compound & symmetry & theory & E_f [eV/atom] \\
\hline
Ba2CaZn2As2F4 & I4/mmm & r2SCAN & -2.67 \\